Relaxed structures from a DFT study of amorphous Ru54Si36N10; melt-quenched

They can include metastable forms, forms that only their symmetry keeps from distorting, and reference structures, such as a clean host or a free molecule. Many lattices were held, and may come from another functional. Learned potentials proposed many of the starting structures, and made any amorphous part.

A cell of the glass (14 N, 76 Ru and 50 Si atoms), relaxed in PBEsol with its volume free:
140
Lattice="12.1889 0 0 0 12.1889 0 0 0 12.1889" pbc="T T T"
Ru 1.802 3.902 0.03
Ru 4.095 2.163 0.148
Si 0.097 9.319 0.054
Ru 11.596 1.132 0.164
Ru 7.081 9.444 0.321
Ru 10.83 5.177 0.652
Ru 7.346 1.632 0.9
Si 8.508 5.513 0.996
N 3.072 8.944 1.033
Ru 4.54 10.186 1.038
Ru 1.819 1.374 1.322
Si 12.076 3.174 1.435
Ru 10.827 7.966 1.446
N 5.541 1.941 1.492
Ru 11.05 10.916 1.453
N 0.407 0.012 1.551
Si 9.726 1.248 1.627
Si 5.478 7.524 1.554
Ru 1.532 7.838 1.563
Ru 1.821 10.75 1.564
Si 3.799 0.168 1.656
Ru 6.245 5.089 1.845
Si 9.046 9.425 1.779
Ru 3.356 5.664 1.944
Ru 8.198 11.578 1.904
Si 2.447 3.437 2.344
Ru 7.778 7.489 2.319
Si 7.807 3.52 2.382
Ru 0.68 5.2 2.488
Ru 5.905 0.376 2.748
Si 0.132 9.408 2.709
Ru 6.337 9.865 2.812
Ru 4.72 2.998 2.925
Ru 10.136 3.57 2.877
Si 10.42 6.094 2.923
Ru 11.814 1.147 2.996
Ru 3.903 8.35 3.033
Ru 8.253 1.511 3.566
Si 4.867 5.391 3.732
N 8.84 6.639 3.693
Ru 3.733 11.043 3.653
Si 2.196 6.844 3.855
Ru 12.16 7.465 3.92
Si 1.457 11.465 3.935
Si 0.364 3.264 4.02
Si 6.015 7.926 4.115
Ru 2.201 1.56 4.178
N 9.522 9.936 4.389
Ru 11.461 10.611 4.421
Ru 7.926 11.089 4.407
Si 9.979 0.233 4.536
Ru 2.673 4.558 4.461
Si 4.489 0.914 4.642
Ru 7.216 5.828 4.56
Si 6.485 2.494 4.763
Ru 8.551 8.297 4.752
Si 9.142 4.447 4.899
Ru 11.413 5.135 4.99
Ru 10.425 2.357 5.342
Si 4.253 9.32 5.287
N 7.165 4.007 5.447
Ru 4.051 6.904 5.511
Si 0.258 1.167 5.679
Si 10.655 7.558 5.742
Ru 5.137 4.301 5.848
N 0.699 10.714 5.781
Si 3.278 2.739 5.865
Ru 5.477 11.321 5.853
Ru 7.743 0.88 6.149
Ru 1.227 6.424 6.252
Ru 9.714 10.277 6.344
Ru 6.379 8.468 6.432
Ru 2.593 10.678 6.365
Ru 0.91 3.591 6.497
Ru 0.179 8.929 6.531
Ru 8.945 6.278 6.747
Ru 5.286 1.809 6.869
N 12.003 5.197 6.872
Si 6.166 6.133 6.923
Si 7.495 10.716 6.913
Ru 8.532 3.5 6.975
Si 2.598 8.391 7.002
Ru 1.958 1.216 7.34
Si 3.145 5.64 7.368
Ru 12.129 11.544 7.385
Si 8.568 8.536 7.544
Si 4.027 12.13 7.543
Si 11.207 2.682 7.588
N 10.19 11.63 7.717
Ru 9.467 1.222 8.015
Ru 3.324 3.448 8.065
Si 10.748 5.372 8.16
Ru 4.52 7.494 8.187
Si 7.185 2.152 8.341
Ru 6.002 4.185 8.447
N 11.612 8.622 8.393
Si 5.76 9.584 8.404
Ru 6.367 12.032 8.471
Si 8.228 4.971 8.72
Si 1.033 6.845 8.674
Ru 1.2 9.314 8.917
Ru 10.356 10.066 8.866
Si 1.18 3.672 9.039
Ru 7.17 7.058 9
Ru 10.102 7.494 9.172
Si 1.699 11.849 9.239
Ru 3.778 10.532 9.315
Ru 10.011 3.48 9.422
Ru 0.015 1.51 9.474
Ru 3.791 1.235 9.585
Ru 7.792 9.865 9.702
Si 2.965 8.022 9.835
Ru 2.726 5.562 9.944
Si 4.362 3.535 10.148
Si 5.042 6.248 10.132
Ru 12.048 5.473 10.256
N 6.933 11.639 10.334
Si 10.122 0.908 10.444
N 10.171 11.277 10.399
Ru 7.855 1.277 10.455
Ru 5.388 8.725 10.596
Ru 12.121 11.095 10.69
Si 6.747 4.352 10.885
Ru 8.975 5.553 10.851
Si 1.761 1.821 11.022
Si 8.341 7.912 10.991
N 4.699 0.613 11.244
Si 11.672 3.309 11.176
Si 5.397 11.127 11.162
Ru 2.309 9.564 11.443
N 7.471 2.852 11.527
Si 10.811 7.144 11.456
Ru 9.956 9.584 11.48
Ru 2.893 11.982 11.512
Si 8.254 11.401 11.773
Ru 6.602 6.669 11.879
Ru 4.594 4.819 12.04
Ru 9.372 3.002 12.112
Si 1.387 6.204 12.056
Ru 3.622 7.331 12.083

A cell of the glass (14 N, 76 Ru and 50 Si atoms), relaxed in PBEsol with its volume free:
140
Lattice="12.1957 0 0 0 12.1957 0 0 0 12.1957" pbc="T T T"
Ru 8.646 9.594 0.04
Ru 10.157 2.856 0.207
Ru 3.689 6.717 0.31
Si 6.419 8.156 0.258
N 2.133 10.059 0.278
Si 1.592 5.716 0.55
Si 4.455 4.534 0.671
Ru 1.356 8.181 0.652
Ru 3.912 9.418 0.861
N 10.729 4.527 1.001
Si 7.498 11.392 1.015
Ru 3.612 2.338 1.229
Ru 0.347 3.793 1.207
Ru 0.956 1.25 1.266
Ru 0.598 10.626 1.339
Si 9.046 1.068 1.396
Si 5.956 1.902 1.444
Ru 10.791 8.338 1.37
Ru 5.12 11.867 1.478
Ru 8.159 7.26 1.609
Ru 10.055 11.202 1.934
Ru 7.985 3.004 1.982
N 11.873 0.053 2.088
Ru 6.345 9.549 2.287
Si 2.804 0.046 2.385
Ru 0.201 6.295 2.367
Ru 5.495 6.818 2.35
Si 3.037 7.699 2.386
Ru 5.487 3.942 2.646
Ru 2.857 4.946 2.599
Si 8.688 9.298 2.582
Ru 10.863 1.592 2.863
Si 0.394 8.753 2.948
Ru 10.483 4.363 2.962
N 9.087 5.906 3.121
Ru 2.037 2.235 3.418
Si 7.322 5.746 3.42
Ru 2.378 10.104 3.425
Ru 7.533 11.96 3.354
Si 10.428 6.972 3.512
Ru 5.047 1.273 3.572
N 7.256 3.985 3.58
Si 0.672 4.107 3.571
Si 4.721 10.894 3.697
Ru 12.057 11.343 3.806
Si 3.967 3.266 4.192
Si 4.365 5.909 4.215
Ru 4.366 8.453 4.233
Ru 10.416 9.244 4.164
Ru 1.852 7.036 4.285
Si 9.844 11.953 4.292
N 6.734 1.138 4.512
Si 6.641 8.986 4.541
Si 10.106 2.954 4.879
N 1.515 11.264 4.926
Si 1.175 0.883 5.076
Ru 11.893 5.639 5.061
Si 7.512 3.465 5.254
Ru 9.088 5.367 5.327
Ru 6.518 6.762 5.406
Si 8.739 7.961 5.413
Si 12.075 7.974 5.407
Ru 8.427 1.312 5.474
Ru 2.282 4.305 5.455
Ru 8.445 10.476 5.618
Ru 3.465 1.442 5.715
Ru 5.82 12.031 5.664
Si 2.582 8.679 5.813
N 6.497 10.211 5.837
Ru 3.308 10.945 5.805
N 5.93 3.457 6.065
Ru 0.741 10.042 6.302
Ru 3.55 6.593 6.361
N 0.12 0.867 6.48
Si 4.895 4.749 6.58
Ru 10.69 11.749 6.565
Si 1.227 6.242 6.885
Ru 10.421 9.006 6.924
Si 10.669 5.515 7.082
Si 2.184 2.582 7.237
Ru 9.689 3.21 7.249
Ru 7.24 4.763 7.321
Ru 6.985 8.911 7.263
Ru 0.3 4.121 7.425
Si 7.362 1.606 7.487
Ru 5.142 2.359 7.627
Ru 8.62 6.962 7.605
Ru 4.282 8.905 7.583
Si 4.3 12.192 7.634
Ru 1.736 0.177 7.696
Si 11.507 1.782 7.791
N 10.741 7.18 7.786
Si 8.793 10.367 7.995
Si 2.175 9.789 8.232
Ru 3.11 4.476 8.324
Ru 5.341 6.427 8.323
Si 11.858 10.428 8.315
Ru 9.053 0.474 8.545
Ru 0.328 8.094 8.484
Si 2.871 7.343 8.585
N 6.991 7.428 8.567
Si 8.975 4.807 8.918
Si 5.917 10.154 8.921
Ru 6.169 0.288 9.241
N 4.339 3.133 9.193
Ru 1.105 2.447 9.433
Ru 7.519 2.779 9.529
Ru 11.613 0.122 9.575
Ru 3.673 1.342 9.642
Si 0.898 4.995 9.551
Ru 10.336 6.797 9.693
Ru 3.635 10.828 9.723
Si 6.626 4.932 9.783
Ru 7.788 8.714 9.794
Ru 11.009 4.058 9.88
Ru 10.295 9.654 9.903
Si 1.661 0.094 10.034
Si 9.673 2.095 10.171
Si 8.028 11.202 10.226
Si 4.262 5.772 10.332
Ru 5.074 8.052 10.451
Ru 1.733 6.916 10.568
Ru 1.028 10.078 10.827
Ru 5.152 3.135 10.992
Si 11.836 8.094 11.015
N 4.208 9.586 11.137
Ru 2.616 4.326 11.204
Ru 8.928 5.003 11.223
Si 4.983 0.563 11.388
Si 11.932 1.663 11.432
Ru 6.046 10.413 11.414
Ru 9.691 0.026 11.456
Si 2.195 2.053 11.544
Si 9.252 7.3 11.74
Ru 7.21 1.237 11.792
Ru 6.197 5.809 11.917
Ru 11.426 5.886 11.964
Si 11.045 10.38 11.993
Si 7.272 3.652 12.095
Ru 2.827 11.953 12.087

A cell of the glass (14 N, 76 Ru and 50 Si atoms), relaxed in PBEsol with its volume free:
140
Lattice="12.1788 0 0 0 12.1788 0 0 0 12.1788" pbc="T T T"
Ru 4.624 5.211 0.099
Si 2.452 1.461 0.173
N 12.054 0.601 0.269
Ru 6.04 0.019 0.434
Ru 4.641 2.469 0.399
Ru 3.043 7.454 0.632
Ru 0.269 10.891 0.661
Ru 10.324 4.393 0.849
Ru 0.865 5.222 0.799
Ru 8.658 1.354 0.939
Si 9.588 6.626 1.026
Ru 8.053 8.42 1.112
Ru 11.092 8.541 1.103
Ru 2.774 10.074 1.1
Ru 7.405 5.794 1.215
Si 7.075 10.465 1.461
Si 10.904 0.824 1.578
N 4.918 0.954 1.696
Ru 9.653 10.956 1.703
N 2.281 1.2 1.926
Si 2.913 5.494 1.947
Si 1.184 8.531 1.896
Si 8.405 3.604 2.091
Si 4.961 4.06 2.199
Ru 6.425 2.042 2.298
Ru 2.707 3.181 2.35
Si 11.605 6.291 2.371
Ru 5.163 6.631 2.361
Si 0.219 3.731 2.494
Ru 5.033 9.708 2.593
Si 3.616 0.428 2.734
N 3.454 10.886 2.709
N 0.746 11.539 2.738
Ru 10.403 2.59 2.988
Si 9.614 8.662 3.024
Si 11.56 10.515 2.968
Si 8.266 0.171 3.089
Ru 0.816 1.374 3.341
Ru 7.593 7.193 3.432
Ru 2.567 7.404 3.431
N 4.421 8.088 3.391
Ru 6.781 4.642 3.509
Ru 9.606 5.328 3.511
Ru 7.66 9.894 3.668
Ru 1.94 10.039 3.712
Ru 11.939 8.277 3.764
N 4.202 0.649 4.346
Ru 6.218 0.29 4.36
Ru 4.721 2.539 4.386
Ru 3.797 4.954 4.351
Ru 9.944 10.751 4.617
Si 11.039 0.759 4.663
Si 7.116 2.659 4.698
Si 2.247 3.056 4.749
Ru 12.051 4.037 4.85
Si 1.654 5.709 4.847
Si 5.555 6.54 4.789
Si 5.759 10.233 4.985
Si 9.698 3.381 5.095
Si 11.463 6.402 5.14
Ru 8.816 1.136 5.18
Ru 9.569 7.798 5.248
Ru 4.037 8.687 5.243
Si 1.186 0.596 5.538
Si 7.951 5.832 5.49
N 1.141 10.978 5.505
Ru 1.418 8.006 5.729
Si 11.911 9.88 5.684
Ru 6.878 8.169 5.859
Ru 5.871 4.376 6.047
Si 2.766 10.562 6.097
Ru 3.436 0.848 6.194
Ru 7.657 11.18 6.228
Ru 9.967 5.247 6.5
Ru 6.355 1.282 6.705
Ru 4.061 6.378 6.764
Si 9.137 9.454 6.814
Ru 10.884 2.019 6.872
Si 0.816 3.391 6.862
Ru 3.401 3.48 6.916
Ru 8.219 3.166 7.006
Ru 10.62 11.456 7.084
N 2.509 5.236 7.184
Ru 0.543 5.77 7.175
Ru 4.974 10.889 7.164
Si 5.093 8.439 7.525
Si 8.781 0.899 7.592
Si 6.383 6.096 7.602
N 1.1 7.765 7.567
Ru 11.336 8.507 7.599
Ru 8.538 7.096 7.857
Ru 2.743 8.962 7.877
N 2.846 0.302 8.046
Ru 1.215 1.387 7.953
Si 5.98 3.313 8.13
N 0.143 11.779 8.199
Ru 7.147 9.568 8.268
Si 9.917 3.707 8.55
Ru 4.6 1.098 8.64
Si 6.68 11.845 8.634
Si 0.551 10.158 8.739
Ru 10.597 6.027 8.991
Si 3.323 11.059 8.967
Si 11.158 0.71 9.102
Ru 0.009 3.545 9.118
Ru 2.737 5.007 9.068
Ru 7.789 4.816 9.219
Si 9.436 8.833 9.259
Ru 9.036 11.341 9.257
Ru 0.868 7.358 9.436
Ru 7.561 1.83 9.48
Si 2.687 2.574 9.479
Ru 4.984 6.239 9.611
Si 6.739 7.762 9.647
Ru 4.726 9.16 9.791
Ru 4.842 3.617 10.17
Si 3.129 7.367 10.43
Si 0.86 5.292 10.458
Ru 11.388 9.26 10.528
Ru 2.106 9.622 10.513
Si 5.571 1.286 10.712
Ru 10.083 2.431 10.652
Ru 0.643 1.456 10.809
Si 9.508 4.862 10.862
Ru 8.598 7.193 10.883
Si 6.676 5.575 11.135
Ru 7.18 9.854 11.059
Ru 3.598 11.805 11.199
N 8.275 2.148 11.29
Si 8.082 12.099 11.26
Ru 11.23 6.55 11.416
Ru 10.541 11.98 11.405
Si 12.069 3.457 11.648
Ru 2.566 3.709 11.568
Si 0.892 7.875 11.832
Si 9.463 9.782 11.76
N 1.912 11.011 11.857
Ru 5.682 7.702 12.023
Ru 7.093 3.416 12.066
Si 4.943 9.992 12.14
